According to HISS, the (11-20) surface of Ta2Nb2CN in P3m1 (9.3 Å film) has a work function of 3.4 eV. According to N12, a (010)-oriented surface of Ni2Pd4Ge2Si in Amm2 (10.9 Å thick) has a work function of 4.3 eV. At the GGA-PBEsol level, a (100)-oriented surface of IrCr in Pmma (12.5 Å thick) shows a work function of 5.0 eV. At the r2SCAN+rVV10 level, a (001)-oriented surface of FePTe in P21/c (13.7 Å thick) shows a work function of 4.8 eV. According to SOGGA, the (0001) surface of Ce3Rh2 in R-3 (10.6 Å film) has a work function of 3.3 eV. At the HSE03 level, a (11-20)-oriented slab of Zr4CSb2As (ca. 7 Å thick, outermost antimony exchanged for phosphorus) shows a work function of 3.8 eV. According to GGA-PBEsol, a (100)-oriented surface of TlSbO4 in Cmmm (10.3 Å thick) has a work function of 7.0 eV. At the r²SCAN level, the (001) surface of Fe3Co2 in I4/mmm (21.1 Å film) shows a work function of 3.8 eV. According to HSE, a (0001)-oriented surface of AlZn2Ca4 in R-3m (8.4 Å thick) has a work function of 2.6 eV. At the GGA-PBEsol level, the (010) surface of ScTiGe4 in Amm2 (9.3 Å film) shows a work function of 4.3 eV. According to HSE, a (110)-oriented surface of Au3TiMg2 in P4/mmm (8.9 Å thick) has a work function of 4.0 eV. At the HSE level, a (101)-oriented surface of InSc8S4 in I4/m (6.9 Å thick) shows a work function of 3.2 eV. At the GGA-PBEsol level, the (10-11) surface of HfNi6Ge6 in P6/mmm (11.4 Å film) shows a work function of 4.8 eV. According to r2SCAN-L, a (100)-oriented surface of Ag2RhF8 in C2/m (9.6 Å thick) (remark: doubtful) has a work function of 7.2 eV. At the r²SCAN level, a (110)-oriented surface of PdPt4Fe5 in P2/m (4.6 Å thick) shows a work function of 5.0 eV. According to HISS, a (100)-oriented surface of VNb2Si2 in P4/mbm (13.0 Å thick) has a work function of 4.1 eV. According to mBEEF, a (110)-oriented surface of Ga2Au3Y in C2/m (8.5 Å thick) has a work function of 4.1 eV. According to HSE, a (100)-oriented surface of Bi2HgSn2 in P-1 (8.8 Å thick) has a work function of 4.3 eV. According to DFT-LDA, a (010) film of MgZrNi2 (about 10 Å thick (on the ordered crystal's own axes), with In for the outermost Mg) has a work function of 4.3 eV. At the GGA-PBEsol level, the (010) surface of Hf2TaMoSi2 in Pmc21 (16.5 Å film) shows a work function of 4.2 eV. At the HSE12s level, a (001)-oriented slab of Nb3Ti3Zr (ca. 15 Å thick, in the ordered crystal's own setting, outermost Zr sites occupied by Hf) shows a work function of 3.3 eV. At the HSE level, a (100)-oriented surface of Cu3Ca2O5 in Cmmm (3.8 Å thick) shows a work function of 4.7 eV. At the r2SCAN+SOC level, the (100) surface of PdAuAgIn in I-4m2 (8.3 Å film) shows a work function of 4.4 eV. At the DFT-LDA level, the (010) surface of Nb2WRuO8 in Cmmm (3.4 Å film) (remark: doubtful: a missing or small moment may come from starting with too little spin, or none) shows a work function of 6.5 eV.